crystal; functional; remark; W_Rh–V_Rh pair migration barrier along [310] [eV]; W_Rh–V_Rh pair migration barrier along [-130] [eV]; W interstitial(cy) migration barrier along [310] [eV]; W interstitial(cy) migration barrier along [-130] [eV]
W diffusion along the Σ5 (001) twist grain boundary in fcc Rh; DFT-r2SCAN; this method missed its lab check; 1.04; 1.00; 1.00; 1.02